Li4Ca2MgSi2N6 (C2/m), In substituting for Si, 1 in 4 by SCAN (remark: doubtful: it includes the strain energy of another functional's geometry) → substitution energy E_sub 6.35 eV
InGaAl2P4 (I-4), Cd substituting for Al (CdAl) (site 2 of 2), on 1 of 10 sublattice sites by r²SCAN → substitution energy E_sub 2.11 eV
SrAu2ZnGa (I-4m2), Cd substituting for Ga (CdGa), on 1 of 5 sublattice sites by GGA-PBEsol → substitution energy E_sub 0.36 eV
CaZn11 (I41/amd), Cd substituting for Zn (CdZn) (site 1 of 3), on 1 of 22 sublattice sites by r2SCAN+D4 → substitution energy E_sub 0.05 eV